First-principles data

[optB88-vdW//rev-vdW-DF2] reaction Hdmap* → dmap* + H* on Al/Cu-terminated θ-CuAl2(101), Hdmap: 1-dimethylamino-2-propanol, dmap: 1-dimethylamino-2-propoxide (remark: not checked against measurements): reaction energy (each species adsorbed separately) = -1.04 eV
[RPBE//rev-vdW-DF2] decomposition step of surface-bound cyclic CCH(O)CH2CH2CHCHCH2CH2 to cyclic CCH(O)CH2CH2CCHCH2CH2 plus adsorbed H on Ir(100) (remark: not checked against measurements): reaction energy (each species adsorbed separately) = -0.51 eV
[rev-vdW-DF2] the reaction Zr(CH3C(CH2)CH3)Cl3* → ZrCl3* + CH3C(CH2)CH3* on Al-terminated D023-ZrAl3(110) (remark: this method puts whole depositions too far uphill): reaction energy (each species adsorbed separately) = 0.47 eV
[RPBE//rev-vdW-DF2] the reaction Hf(MeCp)2* + H* → Hf(MeCp)* + MeCpH* on Si-terminated HfSi(210) (axes b < c < a), MeCpH: 1-methylcyclopentadiene (remark: this method puts whole depositions too far uphill): reaction energy (each species adsorbed separately) = 0.16 eV